DFT results

At the r2SCAN level, FLa₄O₃SbSe (#3) shows a net magnetic moment μ of 0.00 μB per atom.
According to r2SCAN, the GaLi₂Mg (101) surface (#129) has a γ_surf of 0.79 J/m².
According to BSE on r²SCAN, Mg₃Nb₆O₁₁ (#164) has a X-ray linear dichroism (XLD) at the oxygen K edge of 0.41 Mb and a BSE depth of the lowest-energy O K-edge XAS peak below the CBM of 0.8 eV.
At the r²SCAN+rVV10 level, AsCd₃InS₃ (#156) shows a volume of 25.9 Å³ per atom.
According to r2SCAN, ErNiSi₂Zn (#119) (remark: 4f moments left out) has a net magnetic moment μ of 0.00 μB per atom.
At the HSE06 level, Al₄As₇Ga₂LiSn (#160) shows a lattice thermal conductivity along the most conductive direction at 300 K from the Boltzmann transport equation with HSE06 of 22.72 W/(m·K).
According to PBEsol, N₃ScTi₂ (#71) has a ΔHf of -1.96 eV per atom.
At the r²SCAN+rVV10 level, rutile GeO2 (P42/mnm) shows a bulk modulus K of 259 GPa. Experiment gives GeO2 (P42/mnm) a bulk modulus of 257.6 GPa (rutile structure, 298 K, adiabatic).
At the derived from displacements and Berry phases for the dielectric response (r²SCAN+U) level, cubic perovskite strontium manganite shows a mean polar phonon frequency of 191 cm^-1.
According to r2SCAN, the Au₃Cu₂Fe₃ (103) surface (#123) has an E_vac − EF of 4.58 eV.
At the r2SCAN level, 6H-barium titanate shows a ρ of 5.86 g/cc, a decomposition energy (negative if stable) of 8 meV per atom and a cohesion energy of 6.45 eV per atom. Experiment gives BaTiO3 (P63/mmc) a density of 5.806 g/cm³ (hexagonal).
According to Boltzmann equation in PET-MAD, on a structure that the potential relaxed and DFT didn't, ordered Cd₀.₅Zn₀.₅S (#33) (temperature: 300) has a coherence fraction κC/κL at 300 K (MLIP, BTE) of 1.25 %, a relative weight of the four-phonon channel in the scattering of phonons that carry heat, from MLIP-based Boltzmann transport at 300 K of 19.7 %, a Λ50 at 300 K (phonon BTE, MLIP) of 154.7 nm, an a-axis lattice thermal conductivity at 300 K (BTE, machine-learned potential) of 7.49 W/(m·K), a lattice thermal conductivity along the b axis at 300 K from the Boltzmann transport equation with a machine-learning potential of 8.64 W/(m·K) and a MLIP-based BTE lattice thermal conductivity along c at 300 K of 9.24 W/(m·K).